Compound & Symmetry & Functional & Remark & Magnetic moment [μB/atom] \\
\hline
DyAlO3 & Pnma & DFT (r2SCAN) & 4f moments left out & 0.0 \\
rhombohedral Ca2AsI & R-3m, No. 166 & r2SCAN+rVV10 & - & 0.0 \\
orthorhombic Os5NiRe4 & Amm2, No. 38 & DFT (r2SCAN) & - & 0.0 \\
orthorhombic RhMgB & Pnma, No. 62 & DFT (r2SCAN) & - & 0.0 \\
Y4BiO4Te & P4/mmm & DFT (r2SCAN) & - & 0.0 \\
SrLaSe2 & P4/mmm & DFT (r2SCAN) & - & 0.0 \\
NaCaSi4 & R-3m & DFT (r2SCAN) & - & 0.0 \\
triclinic Sr3BaSi2O8 & P-1, No. 2 & DFT (r2SCAN) & - & 0.0 \\
orthorhombic W9N & Amm2, No. 38 & DFT (r2SCAN) & - & 0.0 \\
rhombohedral NbZr5N5H2 & R3m, No. 160 & DFT (r2SCAN) & - & 0.0 \\
cubic Ga12PtTb4 & Im-3m, No. 229 & DFT (r2SCAN) & 4f moments left out & 0.0 \\
ErNi6Si4 & P-6m2 & DFT (r2SCAN) & 4f moments left out & 0.0 \\